Calculated properties

formula; space group; system; functional; density of states within about 0.4 eV of the Fermi energy [states/eV per atom]
hexagonal Ta3AlC2; P63/mmc, hexagonal; biaxially strained by +1% in the (0001) plane; r²SCAN; 0.210